Calculated properties

Crystal & Space group & Theory & Result & measured \\
\hline
BaCaAs (barium calcium arsenide) & I4/mmm & r2SCAN+rVV10 & crystallographic density D$_x$ 4.36 g cm⁻³; E$_{hull}$ (compound itself excluded from the hull) 2 meV/atom; E$_{coh}$ 3.68 eV/atom; electronic DOS g(E$_F$) 0.23 per eV per atom & - \\
Cs2NaLaBr6 & I4/m & r2SCAN & crystallographic density D$_x$ 3.89 g cm⁻³; E$_{hull}$ (compound itself excluded from the hull) 8 meV/atom; E$_{coh}$ 3.57 eV/atom & Cs2NaLaBr6 (elpasolite): density = 3.93 g/cm³ (single crystal, Ce-doped) \\
TaNbV$_2$O$_{10}$ (tantalum niobium vanadium oxide) & P2$_1$/c & r2SCAN+rVV10 & crystallographic density D$_x$ 4.01 g cm⁻³; E$_{hull}$ (compound itself excluded from the hull) 8 meV/atom; E$_{coh}$ 6.60 eV/atom & - \\
Na$_2$B$_3$N$_3$S & P321 & r2SCAN+rVV10 & crystallographic density D$_x$ 2.00 g cm⁻³; E$_{hull}$ (compound itself excluded from the hull) 75 meV/atom; E$_{coh}$ 5.58 eV/atom & - \\